First-principles data

## trirutile Ta2VO6
r²SCAN results
D_calc: 8.15 g cm⁻³
E_hull (compound itself excluded from the hull): -46 meV atom⁻¹
cohesive energy Ec: 7.15 eV/atom

## alpha-Al2O3 (R-3c), no spin
r²SCAN results
D_calc: 3.99 g cm⁻³
cohesive energy Ec: 6.45 eV/atom
experiment: Al2O3 (corundum, R-3c): density = 4 g/cm³ (ruby), cohesive energy = 731 kcal/mol, or 6.34 eV per atom

## barium zinc oxysulfide (BaZnOS) (Cmcm, #63)
r²SCAN results
D_calc: 5.33 g cm⁻³
E_hull (compound itself excluded from the hull): -22 meV atom⁻¹
cohesive energy Ec: 4.38 eV/atom

## In4BiAs3 (P-43m)
r²SCAN+rVV10 results
D_calc: 6.10 g cm⁻³
cohesive energy Ec: 3.03 eV/atom
DOS(EF): 0.00 per eV per atom

## Ti6Ge2C (P-3m1, #164)
r²SCAN results
D_calc: 5.32 g cm⁻³
E_hull (compound itself excluded from the hull): 236 meV atom⁻¹
cohesive energy Ec: 5.30 eV/atom
DOS(EF): 0.72 per eV per atom

## La10Si8O3 (P6/mmm)
r²SCAN results
D_calc: 5.65 g cm⁻³
E_hull (compound itself excluded from the hull): 8 meV atom⁻¹
cohesive energy Ec: 5.54 eV/atom
DOS(EF): 0.50 per eV per atom

## LiSr2ReN4 (P21/m, #11)
r²SCAN+rVV10 results
D_calc: 6.00 g cm⁻³
E_hull (compound itself excluded from the hull): -163 meV atom⁻¹
cohesive energy Ec: 5.15 eV/atom

## Cr2B (Fddd)
r²SCAN results
D_calc: 6.74 g cm⁻³
E_hull (compound itself excluded from the hull): 58 meV atom⁻¹
cohesive energy Ec: 4.61 eV/atom
DOS(EF): 0.45 per eV per atom
experiment: density = 6.53 g/cm³ (orthorhombic, calculated from lattice constants)